Calculations on a neutral Te monovacancy (V_Te) (site 1 of 5) in BiSb3STe5 in Cm (supercell size: 30 atoms, reference: pure elements) with PET-OMat-S+D3(BJ) (machine-learned potential) yield an E_f of 1.4 eV. With vdW-DF-C09, we obtain for a neutral Cu interstitial (Cu_i) in barium strontium oxide Ba2SrO3 in P-3m1 (supercell size: 24 atoms, reference: pure elements) (remark: doubtful: it includes the strain energy of another functional's geometry) an E_f of 3.7 eV. With AM05, we obtain for a neutral O monovacancy (V_O) (site 4 of 4) in ordered Zr0.25Hf0.75O2 in Pmmm (supercell size: 24 atoms, reference: pure elements) an E_f of 7.2 eV. With SevenNet-0 (machine-learned potential), we obtain for neutral Ta on the Mo site (Ta_Mo) in tantalum molybdenum nitride TaMoN2 in P-3m1 (supercell size: 36 atoms, reference: pure elements) an E_f of -1.2 eV. With PBE+D3, we obtain for a neutral native Si interstitial (Si_i) in ordered Ge0.9Si0.1 in Cm (30-atom simulation cell, Si-rich chemical potentials) (remark: doubtful: it includes the strain energy of another functional's geometry) an E_f of 3.7 eV. With SevenNet-l3i5 (machine-learned potential), we obtain for a neutral Nb monovacancy (V_Nb) in potassium tantalum niobium oxide K3TaNb2O9 in Amm2 (supercell size: 30 atoms, reference: pure elements) an E_f of 12.7 eV. Calculations on neutral P on the Ga site (P_Ga) in ordered In0.75Ga0.25P in Amm2 (supercell size: 32 atoms, reference: pure elements) with LDA (remark: doubtful: it includes the strain energy of another functional's geometry) yield an E_f of 2.3 eV. With PBEsol, we obtain for a neutral Li vacancy in Li2CdPd in Fm-3m (32-atom cell, from the pure elements) an E_f of 1.0 eV. With PBEsol+D3(BJ), we obtain for neutral Se on the Te site (Se_Te) in ordered ZnSe0.5Te0.5 in P-4m2 (supercell size: 32 atoms, reference: pure elements) (remark: doubtful: it includes the strain energy of another functional's geometry) an E_f of -0.7 eV. Calculations on a neutral Ge monovacancy (V_Ge) (site 2 of 3) in Ge5Si9 in C2 (28-atom simulation cell, Si-rich chemical potentials) with PBEsol (remark: doubtful: it includes the strain energy of another functional's geometry) yield an E_f of 3.8 eV. With optB88-vdW, we obtain for neutral Si on the Zn site (Si_Zn) in Sc2ZnSiO6 in P2_1/c (supercell size: 40 atoms, reference: pure elements) (remark: doubtful: it includes the strain energy of another functional's geometry) an E_f of 3.8 eV. With LDA, we obtain for a neutral Si monovacancy (V_Si) (4-fold site) in ordered Ge0.5Si2.5N4 in R-3m (supercell size: 28 atoms, reference: pure elements) (remark: doubtful: it includes the strain energy of another functional's geometry) an E_f of 10.5 eV. Calculations on a neutral Te monovacancy (V_Te) (next to 3 Bi, 1 In and 2 Sb) in a sheet of Bi2InSbTe6 (supercell size: 20 atoms, reference: pure elements) with SevenNet-0 (machine-learned potential) yield an E_f of 0.9 eV. With PET-OMat-S (machine-learned potential), we obtain for a neutral C monovacancy (V_C) in wurtzite SiC (36-atom simulation cell, C-rich chemical potentials) an E_f of 3.8 eV. Calculations on a neutral Ti vacancy in FeB-type TiSi in Pnma (32-atom cell, Si-rich) with r2SCAN yield an E_f of 1.8 eV. Calculations on neutral Al on the Li site (Al_Li) in beta-LiAlH4 (supercell size: 60 atoms, reference: pure elements) with SCAN (remark: doubtful: it includes the strain energy of another functional's geometry) yield an E_f of 3.6 eV. Calculations on a neutral Co monovacancy (V_Co) in B2 CoAl in Pm-3m (32-atom simulation cell, Co-rich chemical potentials) with PBE yield an E_f of 1.3 eV. With revPBE, we obtain for a neutral Sc monovacancy (V_Sc) in lithium scandium oxide LiScO2 in I4_1/amd (supercell size: 32 atoms, reference: pure elements) (remark: doubtful: it includes the strain energy of another functional's geometry) an E_f of 12.8 eV. Calculations on neutral Fe on the Al site (Fe_Al) (next to 8 Al and 2 Fe) in intermetallic BaFeNiAl9 in P-6m2 (supercell size: 24 atoms, reference: pure elements) with PBEsol yield an E_f of 1.3 eV. Calculations on a neutral Pt vacancy (site 1 of 3) in SnPt3S2Se6 in P3m1 (36-atom cell, from the pure elements) with r²SCAN+D3(BJ)-ATM (remark: doubtful: it includes the strain energy of another functional's geometry) yield an E_f of 4.2 eV. Calculations on a neutral Cu monovacancy (V_Cu) in intermetallic CuAl3 in P-3m1 (36-atom simulation cell, Cu-rich chemical potentials) with PET-OMat-S (machine-learned potential) yield an E_f of 0.6 eV. With LDA, we obtain for a neutral H interstitial in Si2CO6 in C2 (36-atom cell, from the pure elements) an E_f of 2.1 eV. Calculations on a neutral Cd monovacancy (V_Cd) (site 7 of 8) in ordered CdSe0.625Te0.375 in Cm (supercell size: 32 atoms, reference: pure elements) with PBE (remark: doubtful: it includes the strain energy of another functional's geometry) yield an E_f of 2.5 eV. With SevenNet-l3i5 (machine-learned potential), we obtain for a neutral Ba monovacancy (V_Ba) (8-fold site) in barium tin sulfide Ba3SnS5 in I4/mcm (supercell size: 36 atoms, reference: pure elements) an E_f of 4.8 eV.